{"formula": "TiCd", "sg": "P4/nmm, tetragonal", "xc": "r2SCAN meta-GGA", "density of electronic states g(E) within roughly 0.2 eV on either side of the Fermi level [states/eV per atom]": 0.574, "average v_F [10⁵ m/s]": 3.683}
{"formula": "Sc2YN3", "sg": "I4/mmm, tetragonal", "case": "(001)-plane biaxial strain: +0.8%", "xc": "DFT-LDA", "density of electronic states g(E) within roughly 0.2 eV on either side of the Fermi level [states/eV per atom]": 0.026}
{"formula": "Ba3PbO", "sg": "Pm-3m", "case": "on the lattice of Sr3PbO", "xc": "r2SCAN+rVV10", "density of electronic states g(E) within roughly 0.2 eV on either side of the Fermi level [states/eV per atom]": 0.127}
{"formula": "B2 MgAg", "xc": "r2SCAN meta-GGA", "density of electronic states g(E) within roughly 0.2 eV on either side of the Fermi level [states/eV per atom]": 0.268, "average v_F [10⁵ m/s]": 13.27, "direction-averaged Drude plasma frequency [eV]": 8.644, "orientationally averaged ρλ figure of merit [10⁻¹⁶ Ω m²]": 9.215}
{"formula": "WVO4", "sg": "Cmmm, orthorhombic", "case": "(010)-plane biaxial strain: -1%", "xc": "DFT (PBE)", "density of electronic states g(E) within roughly 0.2 eV on either side of the Fermi level [states/eV per atom]": 0.451, "spin polarisation of the electronic states near the Fermi level [%]": 52.88, "largest single-site spin moment (m_max) [μB]": 1.634, "elastic strain energy [meV per atom]": 4.254, "average in-plane stress (tensile positive) [GPa]": -6.036}
{"formula": "CoCu2Al3", "sg": "Fmm2", "case": "at 2.5 GPa", "xc": "DFT (PBE)", "density of electronic states g(E) within roughly 0.2 eV on either side of the Fermi level [states/eV per atom]": 0.527}
{"formula": "RuCuAl4", "sg": "Cmmm", "case": "+1% biaxial strain in the (100) plane", "xc": "DFT-LDA", "density of electronic states g(E) within roughly 0.2 eV on either side of the Fermi level [states/eV per atom]": 0.308, "elastic strain energy [meV per atom]": 1.918, "average in-plane stress (tensile positive) [GPa]": 2.348}
{"formula": "ZrNb4C2N3", "sg": "R3m, rhombohedral", "xc": "SCAN", "density of electronic states g(E) within roughly 0.2 eV on either side of the Fermi level [states/eV per atom]": 0.385}
{"formula": "BaYSiH", "sg": "P-6m2, hexagonal", "xc": "MS2", "remark": "doubtful", "density of electronic states g(E) within roughly 0.2 eV on either side of the Fermi level [states/eV per atom]": 0.051}
{"formula": "ScSbSeTe2", "sg": "R3m", "xc": "vdW-DF-cx", "remark": "doubtful", "density of electronic states g(E) within roughly 0.2 eV on either side of the Fermi level [states/eV per atom]": 0.021}
{"formula": "MnFe2Pd", "sg": "P-6m2, hexagonal", "xc": "DFT (PBE)", "remark": "doubtful", "density of electronic states g(E) within roughly 0.2 eV on either side of the Fermi level [states/eV per atom]": 1.236, "average v_F [10⁵ m/s]": 2.634, "spin polarisation of the electronic states near the Fermi level [%]": -15.33, "largest single-site spin moment (m_max) [μB]": 2.064, "direction-averaged Drude plasma frequency [eV]": 4.964, "unscreened plasma energy in the basal plane [eV]": 5.444}
{"formula": "Hf2Ti2CN", "sg": "Pm, monoclinic", "xc": "rev-vdW-DF2", "density of electronic states g(E) within roughly 0.2 eV on either side of the Fermi level [states/eV per atom]": 0.557}